Relaxed structures from a DFT study of these cases:
- an N vacancy with added 2 F near the interface of Si3N4 on the polar faces of Al0.25Ga0.75N
- an N vacancy near the interface of Si3N4 on the polar faces of Al0.25Ga0.75N

They can include metastable forms and reference structures, such as a clean host or a free molecule. Learned potentials proposed many of the starting structures, and made any amorphous part.

A periodic cell (Al20F2Ga55H21N145Si50, charge +1), relaxed in r2SCAN:
293
Lattice="11.4786 0 0 -0.4415 11.4701 0 -0.3003 -0.2072 23.7841" pbc="T T T"
H 7.286 10.309 0.017
N 10.196 1.201 0.472
N 0.039 6.633 0.542
N 9.171 4.41 0.681
N 6.991 1.981 0.78
N 3.831 2.716 0.838
N 0.747 3.524 0.84
N 6.09 5.029 0.77
N 2.128 8.898 0.836
N 10.565 9.681 0.816
N 4.304 11.081 0.777
N 1.638 0.416 0.943
N 3.102 5.806 0.946
N 8.305 7.371 0.919
N 5.246 8.043 0.909
N 7.471 10.421 1.003
Ga 8.742 2.498 1.238
Al 0.406 1.678 1.348
Ga 10.14 7.859 1.329
Al 9.252 10.967 1.307
Ga 6.539 0.277 1.416
Ga 3.362 0.894 1.435
Ga 5.689 3.189 1.394
Ga 10.949 4.874 1.398
Ga 7.835 5.573 1.446
Al 4.765 6.271 1.447
Ga 1.792 7.05 1.368
Al 0.842 10.187 1.406
Ga 2.578 4.098 1.454
Ga 6.988 8.632 1.54
Ga 3.904 9.331 1.491
N 9.234 10.933 3.228
N 0.363 1.75 3.266
N 8.796 2.511 3.25
N 10.97 4.844 3.312
N 10.108 7.841 3.292
N 0.866 10.072 3.32
N 6.534 0.203 3.366
N 3.498 0.95 3.382
N 5.669 3.318 3.354
N 2.583 4.053 3.402
N 7.832 5.545 3.37
N 4.831 6.326 3.37
N 1.742 7.11 3.369
N 3.903 9.318 3.418
N 6.955 8.61 3.451
Ga 1.692 0.441 3.908
Ga 10.104 1.236 3.932
Ga 7.003 2.009 3.922
Ga 9.208 4.282 3.945
Al 3.05 5.826 3.915
Ga 10.553 9.647 3.923
Ga 3.911 2.75 3.979
Ga 0.812 3.513 3.954
Al 6.094 5.053 3.968
Ga -0.025 6.608 3.982
Ga 8.339 7.341 3.973
Al 5.222 8.075 4.007
Al 2.144 8.854 3.989
Ga 7.462 10.432 3.96
Ga 4.352 11.14 4.028
N 3.013 5.838 5.845
N 1.707 0.452 5.886
N 10.108 1.215 5.889
N 6.998 1.949 5.899
N 3.911 2.743 5.924
N 0.789 3.534 5.912
N 9.265 4.292 5.901
N 6.119 5.037 5.857
N -0.017 6.554 5.94
N 8.348 7.356 5.918
N 5.2 8.124 5.89
N 2.175 8.848 5.896
N 10.546 9.646 5.882
N 7.432 10.45 5.916
N 4.383 11.123 5.985
Al 6.56 0.206 6.529
Ga 0.398 1.727 6.54
Ga 8.772 2.486 6.496
Ga 5.683 3.252 6.525
Ga 2.586 4.042 6.505
Al 11.001 4.793 6.501
Ga 7.885 5.549 6.486
Ga 4.787 6.314 6.509
Al 1.738 7.09 6.478
Ga 10.129 7.867 6.52
Ga 6.982 8.643 6.491
Al 3.905 9.361 6.519
Ga 0.844 10.14 6.536
Ga 9.216 10.907 6.535
Ga 3.467 0.958 6.552
N 6.557 0.203 8.442
N 8.776 2.483 8.442
N 11.026 4.78 8.401
N 7.849 5.545 8.434
N 1.752 7.087 8.374
N 6.95 8.622 8.441
N 3.935 9.323 8.415
N 3.439 0.994 8.521
N 0.434 1.681 8.515
N 5.654 3.277 8.491
N 2.636 3.993 8.469
N 4.848 6.308 8.474
N 10.131 7.9 8.482
N 0.859 10.183 8.522
N 9.216 10.896 8.499
Ga 9.234 4.289 8.982
Al 6.123 5.024 9.043
Ga -0.003 6.584 8.992
Ga 8.319 7.366 8.969
Al 5.233 8.083 9.029
Ga 10.106 1.219 9.093
Ga 6.999 1.988 9.086
Al 3.922 2.747 9.093
Ga 0.872 3.491 9.101
Ga 3.045 5.796 9.073
Ga 2.169 8.85 9.102
Ga 7.433 10.389 9.104
Ga 4.326 11.131 9.057
Al 1.738 0.445 9.159
Ga 10.576 9.697 9.166
N 9.259 4.283 10.903
N 0.022 6.632 10.949
N 8.365 7.401 10.894
N 5.221 8.08 10.921
N 10.093 1.261 11.038
N 3.934 2.757 10.997
N 6.165 5.007 10.952
N 2.987 5.816 11.019
N 4.279 11.05 11.002
N 1.706 0.435 11.089
N 7.066 1.974 11.065
N 0.853 3.462 11.1
N 2.19 8.8 11.076
N 7.431 10.371 11.086
N 10.562 9.725 11.256
Ga 10.123 7.874 11.411
Al 8.824 2.558 11.544
Ga 11.029 4.833 11.471
Ga 7.938 5.603 11.464
Ga 6.476 0.162 11.598
Al 0.371 1.684 11.643
Ga 5.698 3.228 11.633
Ga 4.798 6.267 11.556
Ga 6.989 8.547 11.622
Al 3.937 9.275 11.583
Ga 3.495 0.966 11.703
Al 1.731 7.06 11.666
Ga 2.624 4.032 11.77
Ga 9.124 11.02 11.772
Ga 0.962 10.112 11.872
H 0.252 1.492 13.221
H 3.739 1.132 13.289
N 9.043 2.934 13.339
N 8.48 5.84 13.254
N 6.086 0.026 13.429
N 10.985 5.165 13.426
N 4.892 6.124 13.467
F 10.444 7.793 13.496
N 6.858 8.081 13.474
N 1.545 7.114 13.56
N 4.013 8.77 13.551
N 5.56 3.175 13.725
N 2.911 4.231 13.653
N 9.019 0.013 13.807
H 0.164 4.472 13.827
N 1.509 9.812 13.82
Si 9.328 4.538 13.856
H 4.262 9.7 13.93
H 6.518 3.433 13.986
Si 5.319 7.645 14.068
Si 4.498 4.654 14.216
Si 0.035 6.698 14.178
H 0.465 2.59 14.329
Si 7.817 6.934 14.333
Si 2.398 8.393 14.339
Si 5.578 1.371 14.442
H 9.309 10.993 14.378
Si 6.954 11.25 14.496
Si 8.853 1.751 14.554
N 0.561 3.337 15.031
N 7.258 1.453 15.112
Si 2.171 3.868 15.137
Si 0.865 10.607 15.119
F 7.083 5.816 15.256
N 1.517 0.801 15.384
N 9.275 4.335 15.522
N 10.642 10.655 15.532
N 8.478 7.922 15.644
N 3.371 2.728 15.717
N 4.651 0.473 15.771
N 10.077 1.833 15.787
N 5.621 7.783 15.761
N 6.595 10.241 15.792
N 4.641 4.85 15.942
N -0.375 6.786 15.852
Si 10.628 3.441 16.039
N 2.788 8.077 16.024
Si -0.113 0.812 16.149
Si 3.014 1.172 16.157
H 9.026 5.08 16.154
N 1.913 5.252 16.234
Si 7.029 8.661 16.284
Si 9.783 7.593 16.72
Si 4.339 7.971 16.797
N 1.249 10.025 16.755
Si 5.251 10.892 16.795
H 6.413 2.104 16.941
Si 4.515 3.366 16.855
Si 0.479 5.734 17.032
Si 3.405 5.413 17.055
Si -0.399 10.205 17.157
N 4.21 9.62 17.421
N 11.051 4.206 17.479
Si 2.478 9.196 17.478
N 5.677 2.39 17.592
H 6.772 6.071 17.706
N 2.575 1.358 17.799
N 10.265 8.916 17.777
N -0.163 0.321 17.868
N 9.379 6.434 17.907
N 6.84 0.147 18.039
N 4.02 6.716 17.962
N 7.074 8.794 17.997
N 3.454 4.021 18.058
H 2.014 0.625 18.208
N 0.586 6.752 18.439
H 8.721 2.137 18.522
Si 7.906 6.002 18.636
Si 7.357 10.382 18.74
Si 2.649 2.741 18.803
Si 10.036 3.886 18.922
Si 5.898 1.297 19.024
N 9.621 2.208 18.99
N 8.334 4.439 19.187
Si 10.541 6.514 19.211
N 2.08 8.856 19.199
Si 10.347 0.69 19.289
N 8.966 10.677 19.36
Si 10.09 9.298 19.493
Si 6.489 8.137 19.567
Si 4.253 6.287 19.684
N 4.967 -0.048 19.818
N 1.274 3.033 19.828
Si 1.581 7.275 19.805
N 10.907 4.987 19.931
N 3.796 2.314 19.984
N 5.404 4.915 20.02
N 2.542 5.869 20.135
N 7.488 6.873 20.091
N 4.881 7.935 20.12
N 6.385 2.494 20.239
N 9.883 7.77 20.158
N 6.626 9.764 20.17
Si 7.092 4.063 20.297
N 2.126 0.326 20.37
N -0.05 9.894 20.448
Si 1.698 10.072 20.448
Si 1.105 4.66 20.475
Si 4.877 3.383 20.62
Si 3.759 0.751 20.658
Si 4.769 9.748 20.659
Si 1.111 1.602 20.917
N 10.973 0.939 21.003
H -0.414 10.706 20.964
Si 8.682 7.379 21.321
N 0.685 7.379 21.419
H 0.14 8.241 21.378
N 3.124 9.885 21.533
Si 7.248 10.102 21.772
N 8.354 0.291 22.013
N 7.338 4.337 22.035
N 0.758 4.836 22.186
N 9.535 6.039 22.218
N 8.199 8.755 22.17
H 7.549 0.837 22.343
N 4.06 0.949 22.335
N 4.495 3.658 22.275
N 5.52 10.153 22.261
Si 9.794 1.261 22.377
N 1.657 2.303 22.4
N 10.097 3.042 22.378
H 5.459 6.151 22.401
Si -0.176 6.25 22.506
Si 8.948 4.412 22.69
Si 5.755 4.76 22.802
Si 4.041 10.834 22.813
Si 3.414 2.419 22.903
Si 0.359 3.356 22.901
H 1.904 8.671 23.598
H 10.213 9.45 23.576
H 7.947 7.318 23.692
H 4.976 7.895 23.672

A periodic cell (Al20F2Ga55H21N145Si50, charge +1), relaxed in r2SCAN:
293
Lattice="11.4786 0 0 -0.4415 11.4701 0 -0.3003 -0.2072 23.7841" pbc="T T T"
H 7.28 10.326 0.017
N 10.194 1.204 0.473
N 0.038 6.636 0.542
N 9.172 4.413 0.679
N 6.989 1.986 0.779
N 3.83 2.72 0.835
N 0.746 3.526 0.841
N 6.089 5.033 0.766
N 2.125 8.903 0.838
N 10.562 9.686 0.818
N 4.305 11.084 0.775
N 1.635 0.422 0.945
N 3.1 5.81 0.945
N 8.304 7.377 0.918
N 5.244 8.048 0.907
N 7.469 10.428 1.003
Ga 8.74 2.504 1.239
Ga 10.139 7.864 1.331
Al 9.25 10.974 1.311
Ga 6.537 0.284 1.419
Ga 3.36 0.898 1.434
Al 0.403 1.683 1.352
Ga 5.688 3.194 1.394
Ga 10.949 4.878 1.4
Ga 7.835 5.579 1.443
Al 4.763 6.275 1.445
Ga 1.79 7.054 1.37
Al 0.839 10.193 1.409
Ga 2.577 4.102 1.454
Ga 6.987 8.638 1.538
Ga 3.902 9.335 1.491
N 9.23 10.945 3.231
N 0.359 1.762 3.269
N 8.792 2.523 3.25
N 10.966 4.854 3.313
N 10.105 7.851 3.293
N 0.862 10.083 3.322
N 6.53 0.215 3.368
N 3.494 0.962 3.381
N 5.665 3.329 3.353
N 2.578 4.062 3.403
N 7.828 5.556 3.368
N 4.827 6.336 3.369
N 1.737 7.119 3.37
N 6.951 8.621 3.45
N 3.899 9.328 3.417
Ga 1.687 0.453 3.91
Ga 10.099 1.25 3.936
Ga 7 2.022 3.925
Ga 9.204 4.294 3.947
Al 3.045 5.836 3.916
Ga 10.549 9.658 3.927
Ga 3.907 2.761 3.981
Ga 0.807 3.524 3.96
Al 6.09 5.064 3.967
Ga -0.03 6.617 3.987
Ga 8.335 7.351 3.973
Al 5.218 8.086 4.007
Al 2.139 8.863 3.989
Ga 7.457 10.444 3.961
Ga 4.347 11.151 4.026
N 3.004 5.852 5.846
N 1.699 0.471 5.887
N 10.101 1.239 5.892
N 6.994 1.969 5.901
N 3.904 2.759 5.927
N 0.78 3.551 5.919
N 9.259 4.311 5.902
N 6.114 5.051 5.856
N -0.025 6.569 5.946
N 8.342 7.372 5.918
N 5.194 8.138 5.889
N 2.169 8.861 5.894
N 10.54 9.662 5.886
N 7.425 10.468 5.917
N 4.374 11.139 5.982
Al 6.551 0.226 6.524
Ga 0.389 1.744 6.549
Ga 8.766 2.51 6.507
Ga 5.677 3.269 6.529
Ga 2.577 4.057 6.509
Al 10.99 4.811 6.514
Ga 7.879 5.566 6.488
Ga 4.781 6.326 6.506
Al 1.73 7.104 6.483
Ga 10.122 7.884 6.527
Ga 6.977 8.658 6.49
Al 3.897 9.377 6.513
Ga 0.842 10.157 6.535
Ga 9.212 10.93 6.533
Ga 3.459 0.974 6.554
N 6.541 0.232 8.433
N 11.007 4.803 8.418
N 7.839 5.569 8.434
N 1.742 7.104 8.381
N 6.941 8.643 8.441
N 3.923 9.343 8.406
N 3.431 1.013 8.524
N 0.423 1.704 8.528
N 8.765 2.519 8.456
N 5.643 3.299 8.495
N 2.623 4.01 8.473
N 4.839 6.32 8.469
N 10.121 7.923 8.491
N 0.863 10.206 8.516
N 9.212 10.934 8.492
Ga 9.214 4.325 9.016
Al 6.12 5.045 9.048
Ga -0.013 6.606 9.01
Ga 8.306 7.382 8.979
Al 5.215 8.098 9.011
Ga 10.091 1.255 9.111
Ga 6.99 2.012 9.091
Al 3.911 2.765 9.093
Ga 0.858 3.517 9.112
Ga 3.039 5.812 9.073
Ga 2.163 8.868 9.106
Ga 7.426 10.425 9.077
Ga 4.316 11.146 9.057
Al 1.731 0.467 9.165
Ga 10.576 9.732 9.151
N 9.223 4.344 10.949
N 8.339 7.431 10.906
N 5.184 8.088 10.896
N 3.919 2.772 10.997
N 6.164 5.024 10.957
N 2.985 5.824 11.02
N 0.009 6.661 10.971
N 7.42 10.427 11.042
N 4.265 11.059 11.004
N 1.698 0.463 11.104
N 10.068 1.317 11.062
N 7.053 2 11.069
N 0.834 3.495 11.111
N 2.183 8.81 11.084
N 10.577 9.781 11.197
Ga 10.113 7.944 11.396
Ga 11.004 4.865 11.5
Ga 7.902 5.66 11.542
Ga 6.93 8.628 11.55
Ga 6.465 0.188 11.592
Al 0.357 1.715 11.65
Al 8.792 2.613 11.588
Ga 5.683 3.245 11.629
Ga 4.794 6.274 11.556
Al 3.927 9.281 11.603
Ga 3.491 0.982 11.703
Al 1.735 7.066 11.677
Ga 2.612 4.047 11.773
Ga 9.111 11.045 11.757
Ga 0.957 10.125 11.864
H 0.219 1.542 13.229
F 8.978 8.883 13.203
H 3.767 1.147 13.299
N 6.069 0.015 13.419
N 8.908 3.058 13.395
N 8.349 6.016 13.413
N 6.723 8.266 13.418
N 10.932 5.151 13.458
N 4.96 6.067 13.463
F 10.716 7.705 13.511
N 1.669 7.024 13.586
N 4.018 8.723 13.574
N 5.546 3.146 13.711
N 2.914 4.209 13.66
N 8.986 0.093 13.791
H 0.03 4.378 13.837
N 1.5 9.771 13.823
Si 9.224 4.673 13.938
H 4.305 9.645 13.948
H 6.515 3.381 13.958
Si 8.181 7.624 13.962
Si 5.343 7.583 14.078
Si 4.51 4.614 14.212
Si 0.172 6.597 14.23
H 0.436 2.597 14.341
Si 2.423 8.365 14.344
H 9.289 11.07 14.331
Si 5.529 1.344 14.427
Si 6.932 11.244 14.492
Si 8.785 1.799 14.562
N 0.54 3.34 15.047
N 7.205 1.438 15.132
Si 2.164 3.846 15.139
Si 0.861 10.594 15.11
N 1.502 0.795 15.366
N 10.636 10.651 15.527
N 9.223 4.397 15.596
N 8.491 7.939 15.639
N 3.37 2.708 15.717
N 4.626 0.44 15.771
N 10.043 1.854 15.772
N 5.669 7.656 15.776
N 6.577 10.2 15.775
N 4.687 4.817 15.94
N -0.329 6.751 15.878
Si 10.591 3.458 16.046
N 2.801 8.053 16.037
Si -0.141 0.817 16.125
Si 2.997 1.151 16.156
N 1.933 5.229 16.243
H 9.087 5.166 16.24
Si 7.02 8.618 16.286
Si 9.82 7.589 16.71
Si 4.364 7.932 16.793
N 1.264 10.026 16.751
Si 5.252 10.869 16.785
H 6.406 2.059 16.922
Si 4.525 3.331 16.852
Si 3.436 5.387 17.053
Si 0.504 5.705 17.062
Si -0.388 10.213 17.152
N 4.235 9.582 17.411
N 11.055 4.191 17.492
Si 2.491 9.176 17.466
N 5.683 2.355 17.585
H 6.803 6.042 17.668
N 2.561 1.348 17.797
N 10.297 8.908 17.772
N -0.175 0.329 17.852
N 9.389 6.441 17.898
N 6.847 0.121 18.03
N 4.043 6.687 17.964
N 7.084 8.765 17.995
N 3.471 3.998 18.053
H 1.999 0.618 18.209
H 8.716 2.133 18.53
N 0.603 6.733 18.458
Si 7.919 5.994 18.626
Si 7.365 10.36 18.732
Si 2.652 2.728 18.802
Si 10.041 3.873 18.935
Si 5.91 1.276 19.017
N 9.615 2.198 19.001
N 8.343 4.434 19.185
Si 10.55 6.505 19.214
N 2.093 8.845 19.195
Si 10.346 0.681 19.286
N 8.973 10.66 19.352
Si 10.103 9.287 19.485
Si 6.491 8.123 19.568
Si 4.263 6.271 19.688
N 4.971 -0.06 19.812
N 1.278 3.027 19.829
Si 1.596 7.267 19.816
N 10.91 4.978 19.938
N 3.798 2.304 19.983
N 5.414 4.901 20.017
N 2.554 5.858 20.143
N 7.494 6.859 20.081
N 4.885 7.921 20.123
N 6.394 2.481 20.23
N 9.888 7.762 20.154
N 6.631 9.751 20.165
Si 7.098 4.054 20.293
N 2.13 0.319 20.369
N -0.04 9.887 20.439
Si 1.707 10.064 20.44
Si 1.111 4.653 20.48
Si 4.886 3.368 20.615
Si 3.764 0.742 20.655
Si 4.772 9.738 20.657
Si 1.115 1.594 20.917
N 10.977 0.93 21.001
H -0.407 10.696 20.958
Si 8.686 7.368 21.317
N 0.694 7.375 21.424
H 0.149 8.237 21.379
N 3.13 9.879 21.53
Si 7.253 10.092 21.768
N 8.359 0.281 22.01
N 7.342 4.33 22.03
N 0.762 4.832 22.189
N 9.539 6.033 22.216
N 8.199 8.743 22.165
H 7.553 0.827 22.337
N 4.064 0.944 22.332
N 4.502 3.65 22.27
N 5.524 10.147 22.257
Si 9.797 1.256 22.377
N 1.659 2.298 22.399
N 10.1 3.037 22.376
H 5.462 6.145 22.391
Si -0.172 6.247 22.509
Si 8.951 4.407 22.688
Si 5.758 4.756 22.797
Si 4.045 10.83 22.811
Si 3.417 2.416 22.9
Si 0.361 3.352 22.902
H 1.9 8.676 23.6
H 10.211 9.456 23.578
H 7.948 7.325 23.69
H 4.974 7.9 23.67

A periodic cell (Al20F2Ga55H21N145Si50, net moment 1 μB), relaxed in r2SCAN:
293
Lattice="11.4786 0 0 -0.4415 11.4701 0 -0.3003 -0.2072 23.7841" pbc="T T T"
H 7.264 10.333 0.013
N 10.193 1.199 0.472
N 0.038 6.631 0.54
N 9.171 4.408 0.676
N 6.988 1.983 0.774
N 3.829 2.716 0.831
N 0.745 3.522 0.838
N 6.09 5.03 0.761
N 2.123 8.9 0.831
N 10.56 9.682 0.812
N 4.304 11.079 0.774
N 1.634 0.418 0.939
N 3.1 5.808 0.935
N 8.303 7.374 0.912
N 5.242 8.044 0.899
N 7.466 10.426 0.998
Ga 8.738 2.501 1.237
Ga 10.138 7.86 1.327
Al 9.247 10.97 1.306
Ga 6.534 0.283 1.418
Ga 3.358 0.895 1.429
Al 0.402 1.679 1.35
Ga 5.687 3.192 1.389
Ga 2.577 4.1 1.448
Ga 10.948 4.874 1.397
Ga 7.834 5.576 1.439
Al 4.762 6.272 1.439
Ga 1.79 7.051 1.366
Al 0.837 10.19 1.404
Ga 6.985 8.636 1.532
Ga 3.9 9.331 1.486
N 8.788 2.524 3.244
N 9.226 10.944 3.223
N 0.356 1.762 3.264
N 5.662 3.33 3.346
N 10.963 4.854 3.308
N 10.102 7.85 3.287
N 0.859 10.082 3.315
N 6.527 0.216 3.363
N 3.49 0.962 3.373
N 2.576 4.063 3.395
N 7.826 5.556 3.363
N 4.824 6.336 3.361
N 1.734 7.118 3.362
N 6.947 8.621 3.442
N 3.896 9.327 3.41
Ga 1.684 0.453 3.908
Ga 10.094 1.25 3.932
Ga 6.996 2.024 3.925
Ga 9.201 4.294 3.946
Al 3.042 5.836 3.915
Ga 10.545 9.657 3.923
Ga 3.904 2.761 3.977
Ga 0.804 3.526 3.956
Al 6.087 5.065 3.965
Ga -0.033 6.618 3.986
Ga 8.332 7.352 3.971
Al 5.215 8.086 4.003
Al 2.137 8.862 3.984
Ga 7.454 10.444 3.959
Ga 4.343 11.152 4.024
N 6.109 5.056 5.85
N 3 5.855 5.84
N 1.694 0.473 5.878
N 10.092 1.242 5.882
N 6.989 1.974 5.893
N 3.901 2.763 5.917
N 0.776 3.558 5.91
N 9.255 4.314 5.897
N -0.029 6.573 5.94
N 8.338 7.376 5.911
N 5.19 8.143 5.881
N 2.166 8.861 5.884
N 10.534 9.664 5.876
N 7.42 10.471 5.911
N 4.37 11.143 5.973
Al 6.546 0.232 6.524
Ga 0.382 1.75 6.541
Ga 8.759 2.513 6.51
Ga 5.672 3.273 6.533
Ga 2.574 4.059 6.511
Al 10.986 4.815 6.515
Ga 7.875 5.57 6.488
Ga 4.776 6.332 6.507
Al 1.727 7.107 6.485
Ga 10.117 7.888 6.529
Ga 6.971 8.662 6.492
Al 3.892 9.382 6.511
Ga 0.837 10.157 6.529
Ga 9.207 10.934 6.533
Ga 3.455 0.979 6.553
N 6.537 0.243 8.424
N 11.002 4.809 8.415
N 7.835 5.577 8.427
N 1.736 7.108 8.379
N 6.935 8.651 8.437
N 3.916 9.351 8.398
N 3.421 1.021 8.509
N 0.41 1.716 8.505
N 8.757 2.526 8.453
N 5.639 3.308 8.489
N 2.62 4.013 8.468
N 4.831 6.334 8.462
N 10.114 7.929 8.487
N 0.855 10.203 8.497
N 9.208 10.939 8.486
Ga 9.207 4.331 9.02
Al 6.112 5.058 9.048
Ga -0.018 6.613 9.015
Ga 8.3 7.39 8.984
Al 5.207 8.112 9.017
Al 1.714 0.47 9.143
Ga 10.085 1.261 9.111
Ga 6.979 2.019 9.107
Al 3.909 2.768 9.108
Ga 0.855 3.52 9.114
Ga 3.034 5.815 9.079
Ga 2.16 8.875 9.108
Ga 7.419 10.436 9.08
Ga 4.308 11.159 9.063
Ga 10.572 9.74 9.158
N 6.158 5.061 10.939
N 8.333 7.441 10.907
N 5.177 8.112 10.898
N 1.635 0.453 11.042
N 3.926 2.781 10.997
N 9.217 4.352 10.95
N 2.979 5.828 11.017
N 0.005 6.668 10.973
N 7.418 10.438 11.034
N 4.261 11.076 10.991
N 10.052 1.326 11.056
N 7.043 2.01 11.076
N 0.829 3.498 11.108
N 2.181 8.818 11.084
N 10.566 9.78 11.196
Ga 10.105 7.949 11.405
Ga 11.004 4.867 11.5
Ga 7.89 5.67 11.541
Ga 6.449 0.193 11.611
Al 0.347 1.712 11.638
Al 8.78 2.618 11.592
Ga 4.786 6.298 11.56
Ga 6.924 8.646 11.556
Al 3.924 9.314 11.611
Ga 5.683 3.282 11.663
Al 1.737 7.072 11.678
Ga 3.436 0.982 11.767
Ga 2.624 4.036 11.782
Ga 9.102 11.054 11.762
Ga 0.953 10.142 11.856
H 0.21 1.524 13.219
F 8.991 8.872 13.205
N 6.081 -0.114 13.426
N 8.925 3.053 13.396
N 8.352 6.013 13.412
N 6.733 8.28 13.425
H 4.09 1.34 13.519
N 10.942 5.148 13.459
N 4.899 6.15 13.465
F 10.724 7.698 13.523
N 5.636 3.353 13.635
N 1.678 7.025 13.587
N 4.013 8.772 13.584
N 2.941 4.209 13.664
N 8.991 0.083 13.792
H 0.039 4.371 13.834
N 1.478 9.759 13.83
H 6.594 3.563 13.917
Si 9.231 4.668 13.934
H 4.29 9.707 13.936
Si 8.182 7.619 13.965
Si 5.333 7.637 14.081
Si 4.551 4.655 14.186
Si 0.186 6.591 14.232
H 0.447 2.583 14.336
Si 2.428 8.372 14.345
H 9.299 11.07 14.327
Si 5.419 1.238 14.387
Si 6.932 11.22 14.502
Si 8.757 1.79 14.557
N 0.556 3.326 15.042
N 7.17 1.417 15.093
Si 2.193 3.821 15.132
Si 0.863 10.586 15.12
N 1.502 0.784 15.387
N 10.638 10.637 15.542
N 9.237 4.396 15.593
N 8.5 7.927 15.645
N 3.376 2.676 15.734
N 4.606 0.344 15.842
N 10.035 1.844 15.772
N 5.675 7.655 15.782
N 6.595 10.19 15.811
N 4.692 4.809 15.935
N -0.316 6.74 15.884
Si 10.6 3.445 16.033
N 2.812 8.053 16.04
Si -0.146 0.807 16.127
Si 3.009 1.117 16.182
N 1.944 5.207 16.248
H 9.108 5.164 16.238
Si 7.03 8.607 16.297
Si 9.831 7.579 16.71
Si 4.544 3.313 16.831
Si 4.37 7.908 16.803
N 1.274 10.017 16.767
Si 5.247 10.826 16.818
H 6.389 2.004 16.885
Si 3.449 5.362 17.05
Si 0.516 5.686 17.061
Si -0.378 10.204 17.162
N 11.057 4.173 17.489
Si 2.504 9.161 17.474
N 4.255 9.53 17.471
N 5.699 2.33 17.573
H 6.805 6.033 17.672
N 2.554 1.332 17.817
N 10.308 8.895 17.781
N -0.177 0.318 17.861
N 9.395 6.43 17.899
N 6.862 0.099 18.048
N 4.045 6.662 17.969
N 7.102 8.741 18.009
N 3.497 3.978 18.056
H 1.974 0.615 18.224
H 8.733 2.115 18.499
N 0.61 6.713 18.462
Si 7.925 5.984 18.625
Si 7.377 10.338 18.741
Si 2.658 2.72 18.799
Si 10.044 3.857 18.929
Si 5.928 1.262 19.007
N 9.611 2.183 19.009
N 8.346 4.422 19.181
Si 10.555 6.49 19.212
N 2.091 8.829 19.206
Si 10.346 0.668 19.29
N 8.98 10.642 19.368
Si 10.112 9.272 19.491
Si 6.494 8.104 19.574
Si 4.265 6.256 19.687
N 4.976 -0.066 19.817
N 1.278 3.017 19.826
Si 1.6 7.252 19.818
N 10.909 4.963 19.939
N 3.785 2.301 20.002
N 5.42 4.891 20.022
N 2.556 5.841 20.149
N 7.499 6.842 20.088
N 4.89 7.901 20.134
N 6.392 2.472 20.226
N 9.896 7.746 20.158
N 6.633 9.732 20.172
Si 7.099 4.044 20.287
N 2.132 0.303 20.382
Si 1.711 10.049 20.448
Si 1.112 4.64 20.477
N -0.037 9.872 20.455
Si 4.888 3.358 20.613
Si 3.767 0.735 20.654
Si 4.777 9.727 20.656
Si 1.119 1.585 20.915
N 10.979 0.921 21.005
H -0.403 10.686 20.966
Si 8.691 7.354 21.317
N 0.699 7.363 21.43
H 0.157 8.227 21.384
N 3.136 9.865 21.536
Si 7.258 10.076 21.77
N 8.364 0.267 22.012
N 7.345 4.317 22.028
N 0.762 4.822 22.188
N 9.542 6.021 22.218
N 8.205 8.728 22.168
H 7.557 0.812 22.34
N 4.068 0.935 22.334
N 4.508 3.642 22.271
N 5.529 10.137 22.261
Si 9.799 1.247 22.375
N 1.66 2.291 22.399
N 10.1 3.028 22.376
H 5.469 6.139 22.387
Si -0.17 6.236 22.508
Si 8.952 4.398 22.686
Si 5.762 4.749 22.791
Si 4.05 10.822 22.81
Si 3.419 2.409 22.895
Si 0.362 3.342 22.9
H 1.899 8.673 23.594
H 10.209 9.451 23.572
H 7.948 7.328 23.685
H 4.972 7.898 23.662
